Simulation summary

[r²SCAN+U with independent particles and r²SCAN+U's gap, at 589 nm] Sr₂Cu(PO₄)₂ (space group C2/m, monoclinic): birefringence at 589 nm, if that lies below the direct gap = 0.168, refractive index at 589 nm, if that lies below the direct gap = 1.78
[r²SCAN+U+rVV10] BaCoTeO₆ (space group P312, trigonal): energy of formation = -1.69 eV/atom
[r²SCAN+rVV10] Na₂ZnSe₂ (space group Ibam, orthorhombic): volume = 23.1 Å³/atom
[G0W0@r²SCAN, with spin-orbit coupling where it matters, at 300 K] Li₂SnSiS₄ (space group I4̄2m, tetragonal): density-of-states mass of the holes by G0W0 = 1.95 mₑ
[Boltzmann transport at a constant relaxation time (r²SCAN's bands fitted to HSE06's, with spin-orbit coupling)] kochkarite (PbBi₄Te₇), temperature: 600, bands: hse06, doping: 20: Seebeck coefficient with 10²⁰ holes per cm³ at 600 K from the bands alone = 151 μV/K, conductivity mass with 10²⁰ holes per cm³ at 600 K = 0.19 mₑ, complexity factor with 10²⁰ holes per cm³ at 600 K = 6.8, peak power factor with holes at 600 K for 10 fs = 34.8 μW/(cm K²), peak power factor with holes at 600 K for 10 fs along the best axis = 43.1 μW/(cm K²), ratio of the best axis's peak power factor with holes at 600 K to the worst axis's at that doping = 2.4
[hybrid DFT (HSE06)] BaAg₂SnS₄ (space group I222, orthorhombic): highest vibration at Γ, without the longitudinal shift, in HSE06 = 354 cm⁻¹, strength of the strongest infrared line in HSE06 = 288 km/mol per formula unit, strength per volume of all the infrared lines in HSE06 = 9.50 km/mol per Å³, share of the strongest infrared line in the strength of all, in HSE06 = 15 %
[derived from AMSET without the carriers' screening of phonons (r²SCAN's bands fitted to HSE06's, with spin-orbit coupling), and from the phonons' Boltzmann equation (r²SCAN+rVV10)] MgCdGe₂P₄ (space group I4̄, tetragonal): peak figure of merit with electrons at 600 K for the lattice scaled from 300 K = 0.38
[DFT (r2SCAN)] ScPdBC (space group P4/nmm): shear modulus = 82 GPa, Young's modulus = 212 GPa